Computed values

formula & symmetry & method & result \\
\hline
BaMg5Ga3 & Cmcm & DFT (r2SCAN) & ρ × λ (worst axis) 36.8 ×10⁻¹⁶ Ω m² \\
Y₂Ag & Pnma & DFT (r2SCAN) & ρ × λ (worst axis) 38.8 ×10⁻¹⁶ Ω m² \\
Sr2Pt4SnSb3 & P-4m2 & DFT (r2SCAN) & ρ × λ (worst axis) 28.6 ×10⁻¹⁶ Ω m² \\
Ni₂PtIn & I4/mmm & DFT (r2SCAN) & ρ × λ (worst axis) 13.9 ×10⁻¹⁶ Ω m² \\
ScNi₂In & P6₃/mmc & DFT (r2SCAN) & ρ × λ (worst axis) 12.7 ×10⁻¹⁶ Ω m² \\
YGaGe & I41md & DFT (r2SCAN) & ρ × λ (worst axis) 36.9 ×10⁻¹⁶ Ω m² \\
Ti₃Ni₅ & Ibam & DFT (r2SCAN) & ρ × λ (worst axis) 26.3 ×10⁻¹⁶ Ω m² \\
Sc₂Mg₂Cu₃ & R3̄m & DFT (r2SCAN) & ρ × λ (worst axis) 19.2 ×10⁻¹⁶ Ω m² \\
Sr8As2N3 & C2/m & r²SCAN+rVV10 & ρ × λ (worst axis) 451 ×10⁻¹⁶ Ω m²; current spin polarisation P -38 % \\
Sn₆Sb₂AsTe₃ & C2/m & r²SCAN+rVV10 & ρ × λ (worst axis) 15.8 ×10⁻¹⁶ Ω m² \\
Ca₂Rh₂Bi & C2/c & DFT (r2SCAN) & ρ × λ (worst axis) 60.4 ×10⁻¹⁶ Ω m² \\
SrAu2Sb2 & P4/nmm & r²SCAN+rVV10 & ρ × λ (worst axis) 45.2 ×10⁻¹⁶ Ω m² \\
Sc₃Au₄Ga₄ & Immm & DFT (r2SCAN) & ρ × λ (worst axis) 45.9 ×10⁻¹⁶ Ω m² \\
LaPtIn & Pnma & DFT (r2SCAN) & ρ × λ (worst axis) 35.7 ×10⁻¹⁶ Ω m² \\
Sc₂CuAs & P2₁/m & DFT (r2SCAN) & ρ × λ (worst axis) 24.8 ×10⁻¹⁶ Ω m² \\
Y₁₀Ga₃Bi₃ & P6̄2m & DFT (r2SCAN) & ρ × λ (worst axis) 62.7 ×10⁻¹⁶ Ω m²; current spin polarisation P 23 % \\